formula  case  theory  remark  island aspect ratio (maximum width/minimum width)  fraction of the island perimeter made up of steps along [1-10] [%]  fraction of the island perimeter made up of steps along [1-11] [%]  fraction of the island perimeter made up of steps along [3-31] [%]  fraction of the island perimeter made up of steps along [001] [%]
MoSi2  large monolayer island on the (110) surface, C11b structure, unreconstructed, Wulff shape at 0 K from the step along [1-10], the step along [1-11], the step along [3-31] and the step along [001]  DFT-PBEsol  the same calculation in r2SCAN+rVV10 missed its lab check; not converged with the slab's thickness or the k-mesh  3.82  74  26  0.0  0.0
tungsten disilicide (WSi<sub>2</sub>)  large two-dimensional adatom island on the (110) face, C11b structure, unreconstructed, Wulff shape at 0 K from the step along [1-10], the step along [1-11], the step along [3-31] and the step along [001]  r2SCAN+rVV10 on rescaled PBEsol geometries  this method missed its lab check; not converged with the slab's thickness or the k-mesh; the unreconstructed terrace may be unstable against steps; sensitive to numerical error, as the lowest step costs so little  269.73  100  0.0  0.0  0.0